DFT results

formula	space group	case	theory	average nearest-neighbour interatomic distance [angstrom]	film thickness (nucleus to nucleus) [angstrom]	shortest interatomic distance [angstrom]
zinc-blende AlP	-	(1 1 0)-oriented surface, 5.8 Å slab	DFT-PBEsol	2.345	4.248	2.327
SnSi2	I4/mmm	(110) surface, 4.7 Å film	DFT-PBEsol	2.608	2.359	2.414